| Compound | Case | Functional | Remark | Result |
|---|---|---|---|---|
| the reaction Mo(CH2CHCH2)Cp(CO)2* → Mo(CH2CHCH2)Cp(CO)* + CO* on Mo(110) precovered with 1.7 (Cp) per nm² | 1.75 nm² cell | RPBE//rev-vdW-DF2 | an adsorbed state may be short-lived | forward activation barrier from the adsorbed reactant 0.46 eV |
| elementary step Rh(C2H4)(PF3)2* + * → Rh(PF3)2* + C2H4* on Rh(111) | - | r²SCAN+rVV10//rev-vdW-DF2 | the same calculation in rev-vdW-DF2 missed its lab check; the slab's lower magnetic state isn't used | forward activation barrier from the adsorbed reactant 0.78 eV |
| (CH3)3CNH2(a) → (CH3)3CNH(a) + H(a) on the Si-terminated (112) face of the tetragonal polymorph of MoSi2 | - | optB88-vdW//rev-vdW-DF2 | the same calculation in rev-vdW-DF2 missed its lab check | forward activation barrier from the adsorbed reactant 1.01 eV; transition-state level on the energy profile, with the gas-phase reactant as zero -0.40 eV |
| reaction Ru(C2H5)Cp(CO)2* → RuCp(CO)2* + C2H5* on Ru(10-11) | - | RPBE//rev-vdW-DF2 | further bonds break past the saddle | forward activation barrier from the adsorbed reactant 0.70 eV; transition-state level on the energy profile, with the gas-phase reactant as zero 0.01 eV |